Simulation summary

Formula	Space group	Case	Method	Remark	Result	expt.
Al$_{9}$NbTa$_{2}$	C2/m, no. 12	-	LDA	-	unit cell dimension a 9.291 Å; unit-cell parameter b 3.801 Å; unit cell dimension c 11.39 Å; density 6.304 g/cm3; mean nearest-neighbour distance 2.687 Å; lattice parameter β (conventional cell) 114.0 degrees	-
AlNTi$_{2}$ MAX phase	-	(11-20) slab, 7.4 Å thick layer	PBEsol	-	γ$_{surf}$ 2.5 J/m²	-
Sn3SiC4	P-43m	-	PBEsol+D3(BJ)	-	heat of formation 0.6 eV/atom	-
germanium carbide	Cm, no. 8	Al-on-Ge substitution (site 5 of 5), 1/15 substitution	AM05	-	calculated largest gap near E$_{F}$ 1.869 eV; calculated energy of the lowest unoccupied state relative to the highest occupied state 0.000 eV	-
HfO$_{4}$W	P4/mmm, no. 123	Y-on-Hf substitution, 1/4 substitution	PBEsol	-	mean density of states in a window of roughly ±0.4 eV centred on E$_{F}$ 0.541 states/eV per atom	-
CdZnS2	P3m1	(11-20) surface, 3.9 Å film	PBEsol	-	electron affinity 3.6 eV	-
rutile ruthenium dioxide	-	(100) slab, 8.9 Å thick layer	PBEsol	-	mean nearest-neighbour distance 1.912 Å; extent of the slab's atomic coordinates along the surface normal 8.640 Å; shortest interatomic distance 1.890 Å	-
rutile VO2	P42/mnm	(100) surface, 6.9 Å film	LDA	-	net spin moment 0.3 μB per atom	-
orthorhombic molybdenum trioxide	-	ultrathin sheet, 2L	rev-vdW-DF2	-	electron affinity 7.0 eV	MoO3 (Pnma): electron affinity = 6.4 eV
C$_{4}$NbTa$_{2}$Ti	R3m, no. 160	-	PET-OMAD-S (machine-learned potential)	without LO-TO splitting	maximum zone-center phonon frequency (no LO-TO splitting) 696 cm-1	-
Ca3AgAu2PSb2	Pm	-	PET-OMat-S (machine-learned potential)	-	VRH shear modulus G 23.39 GPa; VRH-averaged elastic modulus E 61.58 GPa; maximum zone-centre vibrational frequency of the computational cell 228.3 cm-1; energy of mixing ΔE$_{mix}$ (reference states: Ca$_{3}$Ag$_{3}$PSb$_{2}$ and Ca$_{3}$Au$_{3}$PSb$_{2}$, both in space group P-6) 3.186 meV/atom	-
β-gallium oxide	-	(100) slab, 17.9 Å thick layer	PBE	-	valence band maximum below the vacuum level 7.0 eV	-
lithium bismuthide	P6$_{3}$/mmc, no. 194	(0001) slab, 17.0 Å thick layer	RPBE	-	calculated bandgap 0.7 eV	bulk Li3Bi (Fm-3m): band gap = 0.7 eV (thermal gap)
Ag$_{3}$Li$_{4}$NaS$_{4}$	P-43m, no. 215	-	PBE	-	heat of formation -0.8 eV/atom	-
rock-salt barium selenide	Fm-3m, no. 225	neutral Ba vacancy, 32-atom cell, Se-rich growth conditions	PET-OMat-S (machine-learned potential)	-	formation energy 2.1 eV	-
ordered InP$_{0.25}$As$_{0.5}$Sb$_{0.25}$	Pmm2, no. 25	-	MACE-MPA-0 (machine-learned potential)	-	heat of formation -0.2 eV/atom	-
AlN$_{5}$Sc$_{3}$Y	Cm, no. 8	-	PBEsol	-	density 4.678 g/cm3; mean nearest-neighbour distance 2.146 Å; unit cell dimension a 9.960 Å; unit-cell parameter b 4.533 Å; unit cell dimension c 7.037 Å; lattice parameter β (conventional cell) 134.2 degrees	-
milotaite (PdSbSe)	-	Br-on-Se substitution, 1/8 substitution	PW91	doubtful: it includes the strain energy of another functional's geometry	energy of substitution 0.1 eV	-
Al$_{4}$FeMnMo$_{6}$	I4mm, no. 107	-	revTPSS	-	mean density of states in a window of roughly ±0.4 eV centred on E$_{F}$ 0.694 states/eV per atom; spin polarisation near the Fermi level 1.53 %; highest spin moment of any atom 1.254 μ_B	-
cobalt digermanide	P-3m1, no. 164	(10-10) slab, 10.5 Å thick layer	PBE	-	mean density of states in a window of roughly ±0.2 eV centred on E$_{F}$ 0.751 states/eV per atom	-
CoFe$_{2}$Ni	P-6m2, no. 187	-	PBEsol	-	net spin moment 1.8 μB per atom	-
CoFeO$_{4}$	P2/m, no. 10	ultrathin sheet, 2L	r²SCAN+rVV10	-	mean density of states in a window of roughly ±0.2 eV centred on E$_{F}$ 0.262 states/eV per atom; spin polarisation near the Fermi level -98.23 %; highest spin moment of any atom 2.220 μ_B	-
Al$_{6}$HfNb	C2/m, no. 12	(010) slab, 7.8 Å thick layer	PET-MAD-S 1.6 (machine-learned potential)	-	γ$_{surf}$ 2.0 J/m²	-
ordered Sb$_{2}$S$_{0.5}$SeTe$_{1.5}$	-	neutral Se vacancy (3-fold site) in a sheet, 20 atoms per supercell	PBEsol	doubtful	valence band maximum below the vacuum level 4.3 eV	-
fcc gold	-	neutral vacancy, vs. pure elements, 27 atoms/cell	AM05	doubtful: it includes the strain energy of another functional's geometry	formation energy 1.5 eV	Au (fcc, Fm-3m): vacancy formation energy = 0.95 eV
BaCd$_{2}$Sb$_{2}$	P-3m1, no. 164	neutral Ba vacancy, vs. pure elements, 30 atoms/cell	PET-OMat-S (machine-learned potential)	-	formation energy 3.5 eV	-
Li3Ag2	P4/mmm	(110) surface, 6.7 Å film	PBEsol	-	γ$_{surf}$ 0.7 J/m²	-
rhombohedral molybdenum disulfide	-	ultrathin sheet, 1L	PBE+D3(BJ)	-	mean nearest-neighbour distance 2.402 Å; vertical height h between the lowest and highest atoms 3.135 Å; unit cell dimension a 3.152 Å	-
AlAs$_{4}$In$_{2}$Sc	P3m1, no. 156	(11-20) slab, 8.4 Å thick layer	PBEsol	-	valence band maximum below the vacuum level 5.2 eV	-
InAlO3	Imma	N substituting for O (3-fold site), 16.7% N	PBE	-	net spin magnetization integrated over the cell 1 μ_B; highest spin moment of any atom 0.626 μ_B	-
BC$_{2}$Sc$_{2}$	I4/mmm, no. 139	neutral B vacancy, 25-atom supercell at -0.75% (001) epitaxial strain	PBEsol	-	average nearest-neighbor outward relaxation at the defect site 0.224 Å; maximum host-atom displacement 0.224 Å	-
WSeTe	P-3m1	sheet, 3 layers	PBE+rVV10L	doubtful	electron affinity 4.2 eV	-